Simulation summary

baddeleyite (ZrO2), Cl–La complex (ClO–LaZr), charge +1, spin 1/2, on the O site with 3 Zr at a mean 2.09 Å, about C1 symmetry, nucleus: Zr with 6 O at 2.04 to 2.23 Å and 1 Cl at 2.60 Å, 4.94 Å from the atom with the most spin by hybrid DFT (HSE06) (remark: this charge is never the stable one; the isotropic part is numerically unsure by about 3 MHz; the isotropic part lacks core polarization) → isotropic component of the ⁹¹Zr hyperfine tensor -9.58 MHz